Calculated properties

crystal, symmetry, system, method, result
platinum silicide (PtSi), -, "thin (110)-oriented layer, about 8 Å thick, with aluminum in place of the outermost silicon", r2SCAN, density of states within about 0.2 eV of the Fermi level 0.357 states/eV per atom
strontium pyrovanadate (Sr₂V₂O₇), -, "thin (110)-oriented layer, around 12 Å in thickness, indices relative to the ordered structure's axes", HSE06, ionization energy 7.22 eV
Sn4OF6, P212121, "(001) surface, 8.0 Å film", SevenNet-l3i5 (machine-learned potential), surface energy 0.14 J/m2
K2NaIrH6, Fm-3m, "(110) surface, 8.5 Å film", HSE06, distance between the film's outermost nuclei 8.019 Å; shortest distance between two atoms 1.643 Å